DFT results

Q: What does TASK give for a Ge dangling bond (backed by two O and one Ge) with B in place of the Ge near the interface of GeO2 on Ge(001) (model 2) (depth in a-GeO2 = 1.2 Å, relative to interface 1) (remark: one site in one model; one charge is only metastable; a nearby site is lower; a lower state of another sort isn't counted; the same calculation in HSE06 missed its lab check)?
A: The thermodynamic transition level ε(+2/+1) relative to the Ge valence band maximum is -0.54 eV, the thermodynamic transition level ε(+2/0) relative to the Ge valence band maximum is -1.00 eV and the thermodynamic transition level ε(+1/0) relative to the Ge valence band maximum is -1.46 eV.

Task: estimate the HSE06 result for a near-interface Ge vacancy in HfO2/Ge(001) (Ge side of interface 1 (upper Ge(001) face adjoining HfO2), depth 4.7 Å, site with 4 Ge neighbors) (remark: one site in one model; one charge is only metastable; not converged with the cell's size; this method missed its lab check).
Answer: thermodynamic transition level ε(-2/-3) relative to the Ge valence band maximum 0.74 eV, distance of the (-2/-3) trap level below EC of Ge -0.07 eV, ε(-2/-3) − E_VBM, a-HfO2 2.57 eV, EC − Et (-2/-3, a-HfO2) 2.98 eV, thermodynamic transition level ε(-3/-4) relative to the Ge valence band maximum 1.02 eV and distance of the (-3/-4) trap level below EC of Ge -0.36 eV

Q: What does TASK give for an O vacancy with added F near the interface of Al2O3 on Ge(001) (0.4 Å into the amorphous Al2O3 from interface 1, the upper (001) face of Ge against Al2O3) (remark: one site in one model; one charge is only metastable; includes a wider rearrangement of the stack; the same calculation in HSE06 missed its lab check)?
A: The thermodynamic transition level ε(-2/-3) relative to the Ge valence band maximum is 0.75 eV.